Simulation summary

Compound & Space group & Theory & Result & lab value \\
\hline
Ag2 Ge1 Hg1 Se2 Te2 & No. 5 & hybrid DFT (HSE06) & calculated min. direct gap 0.58 eV; calculated fundamental gap including spin–orbit effects 0.43 eV & - \\
ilmenite-type LiTaO$_{3}$ & - & DFT (r2SCAN) & calculated min. direct gap 5.03 eV & LiTaO3 (R3c): smallest direct gap 4.9 eV (298 K) \\
O2 S1 Te1 Th2 & No. 129 & hybrid DFT (HSE06) & calculated min. direct gap 0.91 eV & - \\
ordered Hg$_{0.25}$Zn$_{0.75}$Te & No. 26 & hybrid DFT (HSE06) & calculated min. direct gap 1.48 eV; calculated fundamental gap including spin–orbit effects 1.24 eV & - \\
Ba2 C3 & No. 12 & r2SCAN+rVV10 & calculated min. direct gap 0.50 eV & - \\
ordered Ge$_{0.5}$Si$_{0.5}$ & No. 166 & hybrid DFT (HSE06) & calculated min. direct gap 1.57 eV; calculated fundamental gap including spin–orbit effects 0.94 eV & Ge0.5Si0.5 (alloy, amorphous): optical gap 1.45 eV (film, hydrogenated a-Si,Ge:H, about 50 at.% Ge, glow discharge, Tauc plot) \\
Ca2 I4 La1 P1 & No. 156 & hybrid DFT (HSE06) & calculated min. direct gap 2.92 eV; calculated fundamental gap including spin–orbit effects 2.59 eV & - \\
O4 Pb1 Th1 & No. 15 & HSE06+D3 & calculated min. direct gap 3.20 eV; calculated fundamental gap including spin–orbit effects 3.10 eV; density ρ 9.97 g/cm³; energy above the convex hull of competing phases 53 meV/atom & - \\